First-principles data

formula	space group	case	functional	remark	result
monoclinic HfO2	P21/c	interstitial Li, charge +1	HSE06	rough, as an atom is too loosely held to be harmonic	stretching force constant between Li and O (the nearest O) 4.7 eV/Å²; stretching force constant between Li and O (the 2nd nearest O) 2.9 eV/Å²; stretching force constant between Li and O (the 3rd nearest O) 0.0 eV/Å²; stretching force constant between Li and O (the 4th to 5th nearest O) -0.6 eV/Å²; stretching force constant between Li and Hf (the nearest Hf) 5.9 eV/Å²; stretching force constant between Li and Hf (the 2nd nearest Hf) 4.6 eV/Å²
SiF2 adsorbed on the clean Co(0001) surface	-	coverage 1.19 per nm², intact	rev-vdW-DF2	the same calculation in r2SCAN+rVV10 missed its lab check	adsorption energy (negative if bound) -2.37 eV
F2 on TiN(111) with θ(O) = 1 ML in the next N lattice positions and θ(H) = 1/3 ML on top of the O	-	coverage 1.08 per nm², reacted: split into 2 × F (on Ti), 1 F-F bond opened	r2SCAN+rVV10	an idealized termination	net Bader charge on the adsorbate's original atoms -1.33 e; work function change on adsorption 1.03 eV
gas-phase reaction V(nPr)Cl3 → VCl3 + nPr	-	-	a collision-limit estimate on CCSD(T)//PBE0-D3(BJ)	not checked against measurements; the program warned about an electronic state	log10 of an upper bound on the high-pressure rate constant in s⁻¹ (200 °C) -2.7; log10 of an upper bound on the high-pressure rate constant in s⁻¹ (300 °C) 1.2; log10 of an upper bound on the high-pressure rate constant in s⁻¹ (400 °C) 3.9
interstitial O atom in the vicinity of the a-Al2O3/a-InGaZnO4 interface	-	0.5 Å into the amorphous InGaZnO4 from interface 1, bonded to 1 O at charge +2, bonded to 2 Ga + 1 Zn at charge -2	HSE06	one site in one model; includes a wider rearrangement of the stack; the defect moves or rebonds away from this site; not converged with the cell's size; this method missed its lab check; includes rebonding	mass-weighted displacement ΔQ between the charge states (0/-2) 21.9 amu^½ Å
amorphous mixed oxide of indium, gallium and zinc in the atomic proportions 1:1:2	-	O atom (neighbours Ga at 1.85 Å (which has 3 O), Zn at 2.02 Å (4 O), In at 2.14 Å (5 O); 2.65 Å from the defect) at an O vacancy (charge +1; the missing O was bonded to 2 Ga and 1 Zn; nearest metals Ga at 1.7 Å, Ga at 2.2 Å, Ga at 3.1 Å, Zn at 3.3 Å and Zn at 3.4 Å)	HSE06 on r2SCAN geometries	not checked against measurements; a learned potential made the glass; this form is never the stable one in HSE06	isotropic ¹⁷O hyperfine coupling -48.6 MHz; principal ¹⁷O hyperfine value (smallest in size) -41.5 MHz; principal ¹⁷O hyperfine value (middle in size) -42.0 MHz; principal ¹⁷O hyperfine value (largest in size) -62.5 MHz
Pt(111)-supported Rh2 cluster	-	lowest form found, unreacted with the surface	PBEsol	the same calculation in r2SCAN+rVV10 missed its lab check	binding energy per atom against isolated adatoms (positive if bound) 0.36 eV; energy to detach one atom as an isolated adatom 0.72 eV; energy per atom relative to the bulk metal 1.51 eV; binding energy per atom against free atoms (positive if bound) 5.16 eV
4H-SiC	P63mc	N interstitial (N_i), 4H polytype, charge +2, spin 1/2, about Cs symmetry, nucleus: C with 4 Si at 1.84 to 1.90 Å, 3.66 Å from the atom with the most spin, mean of 4 alike	r2SCAN on HSE06 geometries	in a test radical the isotropic part was over 25% off the all-electron value	isotropic ¹³C hyperfine coupling a 9.67 MHz; axial ¹³C hyperfine coupling b (A∥ = a + 2b) 3.01 MHz